Calculated properties

PBE predicts that B1 AsY (-4.5% isotropic strain within the (001) plane) (remark: doubtful) has an ω$_p$ (basal plane) of 2.929 eV.
r²SCAN predicts that 3R-CaGe$_2$ (R$\bar{3}$m) (remark: doubtful) has an ω$_p$ (basal plane) of 1.610 eV.
r²SCAN gives tetragonal CMo$_2$NZr$_2$ (I$\bar{4}$m2) (remark: doubtful) an ω$_p$ (basal plane) of 3.390 eV.
PBEsol gives NiRuCu2 (I4/mmm) an ω$_p$ (basal plane) of 3.650 eV, an unscreened plasma frequency along c of 3.041 eV, a product of resistivity and electron mean free path, averaged over directions of 11.65 10⁻¹⁶ Ω m², a (ρλ)_ab of 10.48 10⁻¹⁶ Ω m², an out-of-plane (c-axis) ρλ product of 15.01 10⁻¹⁶ Ω m² and a ν$_H$ of 0.359.